First-principles data

DFT-PBE predicts that the point defect Fe_Mn in intermetallic Mn₂Co₄TlGa in No. 166 (substitution level 1/8) has a substitutional energy of 0.0 eV. PBE0@PBE gives a (100)-oriented MgZn₂SeTe₂ surface in No. 44 (slab thickness = 8.5 Å) a calculated direct band gap of 3.567 eV. DFT-PBEsol predicts that AuInGe₂N₄ in No. 82 has a D(E) averaged from about 0.4 eV below to about 0.4 eV above EF of 0.061 states/eV per atom. DFT-PBE predicts that a (112̄0)-oriented ZnSiSe₃ surface in No. 161 (slab thickness = 12.9 Å) (remark: doubtful: the cells may differ in a second way, such as a distortion that only some of them made, so their differences needn't come from the stated change) has an ionisation energy of 5.8 eV. MACE-MPA-0+D3(BJ) (machine-learned potential) predicts that a (112̄0)-oriented ordered Al₀.₇₅In₀.₂₅As₀.₂₅Sb₀.₇₅ surface in No. 160 (slab thickness = 8.7 Å) has a specific surface energy of 0.9 J m-2. WC gives LaPt2GeSi in P4/nmm a D(E) averaged from about 0.4 eV below to about 0.4 eV above EF of 0.516 states/eV per atom. PBE+D3(BJ) gives a sheet of MnBi2Se2Te2 in R3m (1 layer) a net spin moment of 0.7 Bohr magnetons per atom. DFT-PBE predicts that the point defect Pt_Fe (8-fold site) in intermetallic Fe₅Rh₄Co in No. 83 (10% Pt-doped) (remark: doubtful: the average over energy may be far from the value at the Fermi level itself, and can even change the other way) has a D(E) averaged from about 0.4 eV below to about 0.4 eV above EF of 0.955 states/eV per atom and a spin polarization P close to the Fermi level of -42.82 %.